Ti-site co-substituted BaTiO₃ perovskite (1 In + 1 Ta, 8-f.u. cell), lowest-energy configuration found, relaxed to zero stress, space group Cm; DD-PBE0 on r2SCAN+rVV10 geometries (remark: not checked against measurements); calculated band gap 3.76 eV